When Al2CuPt3 in P4/mmm is calculated with MACE-MPA-0 (machine-learned potential), the formation energy is -0.8 eV/atom.